Calculated properties

B(OH)F-OSi(OH)₃ + HF reaction in water (B–O cleavage, borosilicate glass cluster model), 3 additional explicit H₂O, etchant at 1 mol L⁻¹, associative reaction path
functional: DLPNO-CCSD(T)/CBS//B3LYP-D4 plus ωB97M-V/SMD solvation
remark: this method missed its lab check; the change with temperature is unreliable
base-10 logarithm of the per-bond Eyring rate in s⁻¹ at 80 °C and an etchant concentration of 1 mol L⁻¹: 4.9

breaking of the Ge–H bond in GeF₃-H by aqueous HF₂⁻, 3 additional explicit H₂O, etchant at 1 mol L⁻¹, associative reaction path
functional: r²SCAN-D4/SMD//B3LYP-D4
remark: this method missed its lab check; the change with temperature is unreliable; ωB97M-V's barriers for Ge and SiGe are far above those from measured etch rates
base-10 logarithm of the per-bond Eyring rate in s⁻¹ at 80 °C and an etchant concentration of 1 mol L⁻¹: 6.4

the aqueous cleavage of the Si-C bond of Si(OH)3-CH2OH (a cluster model of a low-k film, as made or after a plasma) by HF, 3 further explicit waters, etchant at 1 mol/L, associative path
functional: ωB97M-V/C-PCM//B3LYP-D4
remark: this method missed its lab check; the change with temperature is unreliable
base-10 logarithm of the per-bond Eyring rate in s⁻¹ at 80 °C and an etchant concentration of 1 mol L⁻¹: -11.8

ethylenediamine-mediated aqueous-phase reaction of H2O with the silicon cluster model SiH₂(SiH₃)-SiH₃ that breaks the Si–Si bond, 3 additional explicit H₂O, etchant at 1 mol L⁻¹, associative reaction path
functional: PBE0-D3(BJ)/SMD//B3LYP-D4
remark: this method missed its lab check; the change with temperature is unreliable
base-10 logarithm of the per-bond Eyring rate in s⁻¹ at 80 °C and an etchant concentration of 1 mol L⁻¹: 0.8

the aqueous cleavage of the Si-Ge bond of SiH(GeH3)F-GeH3 (a cluster model of SiGe) by HF, 3 further explicit waters, etchant at 1 mol/L, associative path
functional: LC-ωPBE-D3(BJ)/SMD//B3LYP-D4
remark: this method missed its lab check; the change with temperature is unreliable; ωB97M-V's barriers for Ge and SiGe are far above those from measured etch rates
base-10 logarithm of the per-bond Eyring rate in s⁻¹ at 80 °C and an etchant concentration of 1 mol L⁻¹: -3.3

reaction of the F⁻ anion with Al(OH)F(H₂O)–OAl(OH)₂(H₂O) (model compound for Al₂O₃) that cleaves the Al–O linkage in water, pathway with the entering group first bound to the metal, at 1 M etchant with 3 more explicit waters
functional: LC-ωPBE-D3(BJ)/SMD//B3LYP-D4
remark: this method missed its lab check; the change with temperature is unreliable; the metal has fewer neighbors than in many solids, so may react far more easily than its film; the metal may hold too few waters; ωB97M-V's barriers on metals are below measured ones; forms with a further bridge, which can be much lower, were left out
base-10 logarithm of the per-bond Eyring rate in s⁻¹ at 80 °C and an etchant concentration of 1 mol L⁻¹: 9.1

wet-etch step in which aqueous HF₂⁻ breaks the Si-N bond of the SiCN cluster model Si(NH₂)₃-NHSi(CH₃)₃, 3 additional explicit H₂O, etchant at 1 mol L⁻¹, associative reaction path
functional: LC-ωPBE-D3(BJ)/SMD//B3LYP-D4
remark: this method missed its lab check; the change with temperature is unreliable; probably overstates the barrier, as another protonated group would leave first; ωB97M-V's Si-N barriers are far below those from measured etch rates
base-10 logarithm of the per-bond Eyring rate in s⁻¹ at 80 °C and an etchant concentration of 1 mol L⁻¹: 6.5

Sn–O bond cleavage in Sn(CH₃)(OH)₂-OSn(OH)₂CH₃ (tin-oxo photoresist cluster model) by HF in aqueous solution, pathway with the entering group first bound to the metal, at 1 M etchant with 3 more explicit waters
functional: PBE0-D3(BJ)/SMD//B3LYP-D4
remark: this method missed its lab check; the change with temperature is unreliable; the metal has fewer neighbors than in many solids, so may react far more easily than its film; the metal may hold too few waters; ωB97M-V's barriers on metals are below measured ones; forms with a further bridge, which can be much lower, were left out
base-10 logarithm of the per-bond Eyring rate in s⁻¹ at 80 °C and an etchant concentration of 1 mol L⁻¹: 6.9

Si-O bond breaking by F⁻ in the water-solvated Si(OSiH₃)₂(CH₃)-OSiH₃ cluster model of a low-dielectric-constant organosilicate, 3 additional explicit H₂O, etchant at 1 mol L⁻¹, associative reaction path
functional: ωB97M-V/C-PCM//B3LYP-D4
remark: this method missed its lab check; the change with temperature is unreliable
base-10 logarithm of the per-bond Eyring rate in s⁻¹ at 80 °C and an etchant concentration of 1 mol L⁻¹: -0.7

H₃PO₄-promoted aqueous-phase hydrolysis of the Si-Ge linkage in the Si(GeH₃)(OH)₂-GeH₃ cluster representing SiGe, 3 additional explicit H₂O, etchant at 1 mol L⁻¹, associative reaction path
functional: ωB97M-V/C-PCM//B3LYP-D4
remark: this method missed its lab check; the change with temperature is unreliable; ωB97M-V's barriers for Ge and SiGe are far above those from measured etch rates
base-10 logarithm of the per-bond Eyring rate in s⁻¹ at 80 °C and an etchant concentration of 1 mol L⁻¹: -1.1
base-10 logarithm of the per-bond Eyring rate in s⁻¹ at 160 °C and an etchant concentration of 1 mol L⁻¹: -0.6

H₂O₂-induced oxidation in water of the Si–Ge linkage in a SiH(GeH₃)(SiH₃)–GeH₃ cluster representing SiGe, 1 M etchant, +3 explicit H2O, multi-step oxidation
functional: ωB97M-V/C-PCM//B3LYP-D4
remark: this method missed its lab check; the change with temperature is unreliable; ωB97M-V's barriers for Ge and SiGe are far above those from measured etch rates
base-10 logarithm of the per-bond Eyring rate in s⁻¹ at 80 °C and an etchant concentration of 1 mol L⁻¹: -10.8

the aqueous cleavage of the Ga-P bond of Ga(OH)2(H2O)-PH2 (a cluster model of GaP) by water, 2 further explicit waters, in pure water, hydrolysis
functional: r²SCAN-D4/SMD//B3LYP-D4
remark: this method missed its lab check; the change with temperature is unreliable; the metal has fewer neighbors than in many solids, so may react far more easily than its film; the metal may hold too few waters; ωB97M-V's barriers on metals are below measured ones
log10 of the per-bond transition state theory rate in s⁻¹ at 80 °C in pure H2O: 4.9
log10 of the per-bond transition state theory rate in s⁻¹ at 160 °C in pure H2O: 5.1

the aqueous cleavage of the Ga-O bond of Ga(OH)2(H2O)-OSn(OH)3 (a cluster model of an oxide of In, Ga, Zn or Sn, such as IGZO or ITO) by HCl, 3 further explicit waters, etchant at 1 mol/L, its parts already together, a path on which the metal first binds the new group
functional: LC-ωPBE-D3(BJ)/SMD//B3LYP-D4
remark: this method missed its lab check; the change with temperature is unreliable; the vibrations don't confirm a saddle; the metal has fewer neighbors than in many solids, so may react far more easily than its film; the metal may hold too few waters; ωB97M-V's barriers on metals are below measured ones; forms with a further bridge, which can be much lower, were left out
common logarithm of the transition-state theory (TST) rate per bond per second with 1 molar pre-associated etchant at 80 °C: 9.9

Ga(OH)F(H₂O)–OGa(OH)₂(H₂O) + H₃O⁺(aq) (Ga–O acid hydrolysis, Ga₂O₃ cluster model), reactants plus 3 explicit H2O, etchant conc. 1 M, hydrolysis route
functional: ωB97M-V/C-PCM//B3LYP-D4
remark: this method missed its lab check; the change with temperature is unreliable; the metal has fewer neighbors than in many solids, so may react far more easily than its film; the metal may hold too few waters; ωB97M-V's barriers on metals are below measured ones; forms with a further bridge, which can be much lower, were left out
base-10 logarithm of the per-bond Eyring rate in s⁻¹ at 80 °C and an etchant concentration of 1 mol L⁻¹: 6.3
base-10 logarithm of the per-bond Eyring rate in s⁻¹ at 160 °C and an etchant concentration of 1 mol L⁻¹: 5.2

wet-etch step in which aqueous H₂PO₄⁻ breaks the Si-O bond of the SiO₂ cluster model Si(OH)₂F-OSi(OH)₃, 3 additional explicit H₂O, etchant at 1 mol L⁻¹, associative reaction path
functional: LC-ωPBE-D3(BJ)/SMD//B3LYP-D4
remark: this method missed its lab check; the change with temperature is unreliable
base-10 logarithm of the per-bond Eyring rate in s⁻¹ at 80 °C and an etchant concentration of 1 mol L⁻¹: 5.6
base-10 logarithm of the per-bond Eyring rate in s⁻¹ at 160 °C and an etchant concentration of 1 mol L⁻¹: 5.6

reaction of the F⁻ anion with Ge(GeH₃)₂(OH)–SiH₃ (model compound for SiGe) that cleaves the Ge–Si linkage in water, 1 M etchant, +3 explicit H2O, direct reaction, no adduct formed
functional: ωB97M-V/C-PCM//B3LYP-D4
remark: this method missed its lab check; the change with temperature is unreliable; ωB97M-V's barriers for Ge and SiGe are far above those from measured etch rates
base-10 logarithm of the per-bond Eyring rate in s⁻¹ at 80 °C and an etchant concentration of 1 mol L⁻¹: -9.0

Ge–Ge bond rupture on OH⁻ attack in aqueous medium (germanium represented by the cluster Ge(OH)₃–GeH₃), 3 additional explicit H₂O, etchant at 1 mol L⁻¹, associative reaction path
functional: PBE0-D3(BJ)/SMD//B3LYP-D4
remark: this method missed its lab check; the change with temperature is unreliable; ωB97M-V's barriers for Ge and SiGe are far above those from measured etch rates
base-10 logarithm of the per-bond Eyring rate in s⁻¹ at 80 °C and an etchant concentration of 1 mol L⁻¹: 0.2

SiH(OSiH₃)₂–OSiH₃ + OH⁻ reaction in water (Si–O cleavage, cluster model of HSQ), 3 additional explicit H₂O, etchant at 1 mol L⁻¹, associative reaction path
functional: LC-ωPBE-D3(BJ)/SMD//B3LYP-D4
remark: this method missed its lab check; the change with temperature is unreliable
base-10 logarithm of the per-bond Eyring rate in s⁻¹ at 80 °C and an etchant concentration of 1 mol L⁻¹: 4.4

aqueous oxidation of the Si-Si bond of SiH-Si at a corner of a ten-atom cage cut from silicon and capped with H, as on a (111) face (a cluster model of silicon) by H2O2, one-step oxidation, [etchant] = 1 M, 3 extra explicit H2O
functional: ωB97M-V/C-PCM//B3LYP-D4
remark: this method missed its lab check; the change with temperature is unreliable
base-10 logarithm of the per-bond Eyring rate in s⁻¹ at 80 °C and an etchant concentration of 1 mol L⁻¹: -8.0

neutral Si–N hydrolysis of Si(NH₂)F₂-NHSiH₃ (Si3N4 cluster model) in water, associative mechanism, in pure water, 3 extra water molecules treated explicitly
functional: r²SCAN-D4/SMD//B3LYP-D4
remark: this method missed its lab check; the change with temperature is unreliable; probably overstates the barrier, as another protonated group would leave first; another path, with a much lower barrier, may be taken instead; ωB97M-V's Si-N barriers are far below those from measured etch rates
log10 of the per-bond transition state theory rate in s⁻¹ at 80 °C in pure H2O: 5.9
log10 of the per-bond transition state theory rate in s⁻¹ at 160 °C in pure H2O: 6.5

aqueous cleavage of the Si-F bond of Si(OSiH3)3-F (a cluster model of fluorinated SiO2) by water, associative mechanism, in pure water, 3 extra water molecules treated explicitly
functional: DLPNO-CCSD(T)/CBS//B3LYP-D4 plus ωB97M-V/SMD solvation
remark: this method missed its lab check; the change with temperature is unreliable
log10 of the per-bond transition state theory rate in s⁻¹ at 80 °C in pure H2O: -1.4
log10 of the per-bond transition state theory rate in s⁻¹ at 160 °C in pure H2O: -0.6

aqueous cleavage of the Sn-O bond of Sn(OH)3-OGa(OH)2(H2O) (a cluster model of an oxide of In, Ga, Zn or Sn, such as IGZO or ITO) by HF, pathway with the entering group first bound to the metal, at 1 M etchant with 3 more explicit waters
functional: r²SCAN-D4/SMD//B3LYP-D4
remark: this method missed its lab check; the change with temperature is unreliable; the metal has fewer neighbors than in many solids, so may react far more easily than its film; the metal may hold too few waters; ωB97M-V's barriers on metals are below measured ones; forms with a further bridge, which can be much lower, were left out
base-10 logarithm of the per-bond Eyring rate in s⁻¹ at 80 °C and an etchant concentration of 1 mol L⁻¹: 5.0

aqueous cleavage of the Si-O bond of Si(OH)-O at a corner of the prism Si6O9, on the edge between its two triangles, whose other corners bear H (a cluster model of SiO2) by F⁻, 3 additional explicit H₂O, etchant at 1 mol L⁻¹, associative reaction path
functional: ωB97M-V/C-PCM//B3LYP-D4
remark: this method missed its lab check; the change with temperature is unreliable
base-10 logarithm of the per-bond Eyring rate in s⁻¹ at 80 °C and an etchant concentration of 1 mol L⁻¹: 3.3

reaction in which HOCl oxidizes the Si-Si bond of the silicon model cluster SiH(SiH₃)₂-SiH₃ in water, one-step oxidation, [etchant] = 1 M, 3 extra explicit H2O
functional: ωB97M-V/C-PCM//B3LYP-D4
remark: this method missed its lab check; the change with temperature is unreliable
base-10 logarithm of the per-bond Eyring rate in s⁻¹ at 80 °C and an etchant concentration of 1 mol L⁻¹: -6.4